First-principles data

The reaction O-H* + RuCpEt(CO)2 → O-Ru(C5H5)(CO)2* + C2H6 (RuCpEt(CO)2 = dicarbonyl(cyclopentadienyl)(ethyl)ruthenium) on amorphous SiO₂ with 4.1 OH/nm² (surface cell area 1.45 nm²) was studied in HSE06-D3(BJ)//r²SCAN+rVV10 (remark: r2SCAN+rVV10 missed its lab check on barriers; an approximate top, which may be no true saddle; one patch of a glass that a learned potential made; the slab has a lower form), where its surface reaction barrier starting from the adsorbed state equals 1.22 eV and its apparent activation energy relative to the separated reactants equals 0.06 eV.
Within HSE, H in an interstitial position (Hᵢ) in monoclinic hafnium dioxide in P2₁/c (chemical potentials referenced to the elemental phases) (remark: a lower state may be missing; not checked against measurements) is found to have an energy of defect formation with the Fermi level at the gap centre of 0.20 eV, a q minimizing the formation energy E_f(q) at E_F = E_g/2 above the VBM of 1 e, a formation energy E_f of the defect with charge +1 for a Fermi level at the top of the valence band of -2.64 eV and a formation energy E_f of the defect with charge -1 for a Fermi level at the top of the valence band of 5.46 eV.
a-HfO₂/a-SiO₂ interface with a nearby oxygen vacancy (1.2 Å into the amorphous HfO2 from interface 1, total charge 0, reaction: the O vacancy + H2 → 2 H on its cations) was studied in r²SCAN+rVV10 (remark: one path at one site in one model; the H2 is bound to the site; not checked against measurements), where its E_IS − E(site⁰) − E(H₂, gas) equals 0.39 eV, its transition-state energy, E_TS, with the bare neutral site and H₂ in the gas phase as the energy zero equals 0.49 eV and its formation energy of the final state from the neutral site and gas-phase H₂ equals -1.38 eV.
CH₃CHOH* → CH₂CHOH* + H* on Rh(111) was studied in RPBE//rev-vdW-DF2 (remark: not checked against measurements), where its reaction energy for separately adsorbed reactants and products equals 0.05 eV.
Within HSE, interstitial O in amorphous In-Ga-Zn oxide (In:Ga:Zn = 4:1:1) (at a site where it rests at charge 0 as a peroxide ion, with O bonded to In at 2.12 Å, Ga at 2.18 Å, and O bonded to Zn at 1.97 Å, In at 2.12 Å) (remark: a learned potential made the glass; not checked against measurements, and a related check on crystals missed; a single hole may be bound too weakly; one site in one model; includes a lasting rearrangement of the glass; a lower form of another sort isn't counted) is found to have a (0/-1) level's depth below the conduction band minimum of 0.75 eV, a (-1/-2) level's depth below the conduction band minimum of 1.44 eV, a (0/-1) level relative to the valence band maximum of 1.47 eV and a (-1/-2) level relative to the valence band maximum of 0.77 eV.
Within PBEsol + a wind-force scattering model, the impurity-diffusion jump of one platinum atom into a neighboring niobium vacancy in Nb (columbium) in Im3̄m (jump vector (0.5, 0.5, 0.5) in fractional coordinates, jump length 2.86 Å) (remark: the same calculation in r2SCAN missed its lab check; its sign is often wrong in transition metals) is found to have a K (= Z*_w·ρ, j ∥ jump direction, negative along the electron flow) of 48 μΩ cm.
the gas-phase dissociation c-C3F6⁻ → C3F5⁻ (SMILES F[C]1C(F)(F)C1(F)F) + F (parent molecule: hexafluorocyclopropane) was studied in ωB97M-V//ωB97X-D3(BJ) (remark: not checked against measurements), where its reaction energy for dissociation at 0 K equals 2.50 eV.
Within transition-state theory on r²SCAN+rVV10, the reaction O-H* + MoCp2H2 → O-MoH2(C5H5)* + CpH (MoCp2H2 = bis(cyclopentadienyl)dihydridomolybdenum) on hydroxylated monoclinic ZrO₂(1̄11) facet bearing 4.5 bridging OH groups per square nanometer (A = 1.33 nm², P = 10 Pa) (remark: this method missed its lab check on sticking probabilities; includes a rearrangement of the surface) is found to have a base-10 logarithm of the per-site net rate in s⁻¹ at 150 °C, assuming no competing reactions of -6.9, a base-10 logarithm of the per-site net rate in s⁻¹ at 250 °C, assuming no competing reactions of -5.7, a base-10 logarithm of the per-site net rate in s⁻¹ at 350 °C, assuming no competing reactions of -4.9 and a base-10 logarithm of the per-site net rate in s⁻¹ at 450 °C, assuming no competing reactions of -4.3.
the reaction SiF3I* → SiF2I* + F* on Si-terminated PtSi(011) (axes b < a < c) was studied in optB88-vdW//rev-vdW-DF2 (remark: not checked against measurements), where its reaction energy for separately adsorbed reactants and products equals -1.15 eV.
the reaction RuO(C2H5)F3* → RuO(C2H4)F3* + H* on Ru(0001) was studied in r²SCAN+rVV10//rev-vdW-DF2 (remark: the same calculation in rev-vdW-DF2 missed its lab check), where its E_TS − E_IS, with the adsorbed reactant as initial state equals 0.80 eV.
gaseous pyrrole was studied in ωB97M-V//ωB97X-D3(BJ), where its E(cation//cation) − E(cation//neutral) equals -0.20 eV.
Sn-site Fe (FeSn) in rutile tin(IV) oxide was studied in DD-RSH-CAM (remark: this charge state isn't settled), where its nearest-neighbor Fe-O distance (charge state -1) equals 2.05 Å and its off-center distance of the Fe dopant, charge state -1 equals 0.00 Å.
the gas-phase reaction Ga(NEtMe)3 + NH3 → Ga(NH2)(NEtMe)2 + HNEtMe was studied in ωB97M-V//PBE0-D3(BJ) (remark: not checked against measurements; the saddle lies below the separated products; the reactants first form a complex; the barrier from the reactants' complex may be much higher), where its one-step barrier height in enthalpy at 298 K with respect to the free reactants equals -7.2 kJ mol⁻¹, its Δ‡G (one step, 298 K, 1 bar, from separated reactants) equals 42 kJ mol⁻¹, its Δ‡G (one step, 500 K, 1 bar, from separated reactants) equals 75 kJ mol⁻¹ and its Δ‡G (one step, 700 K, 1 bar, from separated reactants) equals 108 kJ mol⁻¹.
Within r²SCAN on HSE06 geometries, the divacancy (VGe–VGe) in diamond-cubic germanium in Fd3̄m (at the measured lattice, charge -1, spin 1/2, about Cs symmetry, nucleus: Ge with 3 Ge at 2.47 to 2.49 Å, 4.39 Å from the atom with the most spin) (remark: this charge is never the stable one; may be spin-contaminated; the isotropic part lacks core polarization) is found to have an isotropic ⁷³Ge hyperfine constant of 27.6 MHz and a ⁷³Ge anisotropic hf coupling A_aniso (A∥ = A_iso + 2A_aniso) of 2.23 MHz.
an O vacancy near the interface of amorphous Al2O3 on amorphous InGaZn4O7 (0.4 Å into the amorphous Al2O3 from interface 2, total charge +1, reaction: H in the O vacancy → the vacancy + H on a nearby anion) was studied in HSE06 + transition-state theory with a kT/h prefactor (remark: one path at one site in one model; not checked against measurements), where its log10 of the ZPE-corrected forward rate constant in s⁻¹ at 125 °C equals -2.5, its log10 of the ZPE-corrected forward rate constant in s⁻¹ at 400 °C equals 4.0, its zero-point-corrected log10 of the reverse reaction rate in s⁻¹ at 125 °C equals 5.5 and its zero-point-corrected log10 of the reverse reaction rate in s⁻¹ at 400 °C equals 8.8.
Within r²SCAN with HSE06 band edges, Ga-site Fe (FeGa) in CuAu-ordered Ga₀.₅Al₀.₅As in P4̄m2 (ordered phase of the alloy) (remark: such peaks were too low in GaN; this method missed its lab check on levels) is found to have a luminescence peak if a centre of charge 0 captures an electron radiatively of 0.82 eV.
Within r²SCAN+rVV10, the reaction N-H* + AlMe2(OiPr) → N-AlMe(OiPr)* + CH4 (first ligand exchange) on AlN(10-10), with one NH2 on each top Al and one H on each top N (0.93 nm² cell) (remark: other bonds change too) is found to have an Al-N bond length of the newly formed bond in the product of 1.81 Å.
An O atom (neighbours Ga at 1.85 Å (which has 4 O), Ga at 1.86 Å (3 O), In at 2.14 Å (5 O); 3.01 Å from the defect) at an O vacancy (charge +1; the missing O was bonded to 1 In and 2 Ga; nearest metals Ga at 2.1 Å, Ga at 2.5 Å, In at 2.6 Å, In at 3.3 Å and Ga at 3.3 Å) in amorphous InGaO_x (In/Ga = 2/1) was studied in HSE06 on r²SCAN geometries (remark: a learned potential made the glass; it may ionize in a larger cell; this form is never the stable one in HSE06), where its s-channel spin population in the atom's projector augmented-wave sphere equals 0.009 electrons and its spin-up minus spin-down p occupancy of the atom's PAW sphere equals 0.027 electrons.
the reaction Mo((CH3)3CN)2(N(CH3)2)2* → Mo(CH3C(CH2)(CH3)N)((CH3)3CN)(N(CH3)2)2* + H* on Mo(110) precovered with 4.6 O per nm² (supercell area of 1.75 nm²) was studied in rev-vdW-DF2 (remark: this method missed its lab check on clean surfaces' barriers), where its E_TS − E_IS, with the adsorbed reactant as initial state equals 1.10 eV, its transition-state level on the energy profile, with the gas-phase reactant as zero equals -2.99 eV and its ΔE_TS relative to the clean surface (gas-phase reference for both) equals 0.93 eV.
H in an interstitial position paired with a substitutional C atom (Hᵢ–C_Si) in diamond cubic elemental silicon (charge +1, C3v symmetry, local vibrational mode: the 2nd highest of 4, a bend or wag of H across its bond to C, 2-fold degenerate) was studied in r²SCAN, where its fractional contribution of the defect's hydrogen atom to the kinetic energy of the mode equals 0.85 and its fractional contribution of the defect's carbon atom to the kinetic energy of the mode equals 0.12.
Within r²SCAN ΔSCF on r²SCAN+rVV10 geometries, a C atom (in C6H15NSi; bonded to H, N and 2 C; one of 2 alike) of reacted SiH3(NiPr2) (split into C6H15NSi (on Co) and 2 × H (on Co)) on bare Co(0001) (coverage 1.19 per nm²) (remark: not checked against measurements; other products may be lower) is found to have an initial-state part of the C 1s shift (relative to C bonded to H, N and 2 C in gaseous SiH3(NiPr2), after adding the adsorbate-free surface's work function) of 1.23 eV.
Within r²SCAN-D4//ωB97X-D3(BJ), the gas-phase insertion reaction of SiF₂ with MoOCl₄ giving MoO(SiClF₂)Cl₃ (remark: the same calculation in ωB97M-V missed its lab check on transition metals' reaction enthalpies) is found to have a heat of reaction ΔH at 298 K of -195.7 kJ mol⁻¹.
Within PBEsol ΔSCF on r²SCAN+rVV10 geometries, a surface Ti atom (bonded to 5 N, and to O of the adsorbate; 0.1 Å below the adsorbate-free surface's top heavy atom; one of 3 alike) beside intact adsorbed tricarbonyl(2,3-dimethylbutadiene)ruthenium on bare TiN(100) (coverage 0.86 per nm²) (remark: its lab check passed, but had no case like this; its calibration, in a metal, may not carry over) is found to have a Ti 2p3/2 binding energy (referenced to the Fermi level, calibrated to one measured line) of 454.92 eV.
Within B2GP-PLYP-D3(BJ)//ωB97X-D3(BJ), the gas-phase dissociative electron attachment e⁻ + InH2Me → InH2⁻ + CH3 (remark: not checked against measurements) is found to have a thermochemical threshold E_th(0 K) of 1.36 eV.